Calculated properties

Task: estimate the DFT (PBE) result for tetragonal NbNaO3 [P4/mbm, No. 127] (+1% biaxial strain in the (110) plane).
Answer: strain along the (110) plane normal -0.123 %

Q: What does DFT (PBEsol) give for SmOCl [P4/nmm] (-0.8% biaxial strain in the (110) plane)?
A: The strain along the (110) plane normal is 0.540 %.